Calculated properties

Formula  Symmetry  System  Functional  Remark  Result
UPd₂Al₃  P6/mmm  -  MS0  not the ground state; doubtful: it includes the strain energy of another functional's geometry  formation energy per atom -0.57 eV per atom
YTi3N4  P63/mmc  -  r²SCAN  -  N(E) within ~0.4 eV of E_F 0.369 states/eV per atom; Voigt–Reuss–Hill shear modulus 173.6 GPa; aggregate Young's modulus Y (VRH) 424.2 GPa; elastic modulus C11 471.3 GPa; elastic modulus C12 130.1 GPa; elastic modulus C13 147.3 GPa
BaCrO₄ (barium chromate)  I4₁/a  under an applied pressure of 5 GPa  mTASK  -  directional harmonic mean hole mass ⟨1/m_h*⟩⁻¹ 2.248 m_0
NbAg2  Immm  -  LDA+SOC  -  N(E) within ~0.2 eV of E_F 0.604 states/eV per atom
Pt₂PdFe₃  P3m1  -  HSE  -  theoretical band-gap energy 0.00 eV
InBAsSb  P4/mmm  -  PET-MAD-S 1.6 (machine-learned potential)  -  formation energy per atom 0.77 eV per atom
HfZr₇C₄N  R3m  -  HSE  -  theoretical band-gap energy 0.00 eV
Sr₂CuInO₃S  P4/nmm  -  SG4  -  onset of the high-absorption region (α ≥ 10/μm) 2.741 eV; reflectivity R(λ = 589 nm) 19.93 %; n(589 nm) 2.604; k at 589 nm 0.138; n(193 nm) 2.573; k at 193 nm 1.337